Simulation summary

With DFT-r2SCAN, we obtain for AlCu₅Pd₄ [P1̄] an average volume per atom of 13.1 Å^3/atom.